Computed values

Calculations on NaCu(SO4)F in C2/c, no. 15 with r²SCAN yield an average binding energy of the Na atoms of 4.91 eV atom⁻¹, a volume expansion on Na insertion, relative to the empty host of 15.9 %, an average open-circuit voltage (OCV) for full sodium removal of 4.91 V, an energy of the fully Na-extracted structure relative to competing phases of 59 meV atom⁻¹ and a hull distance of the fully Na-depleted structure of 59 meV atom⁻¹.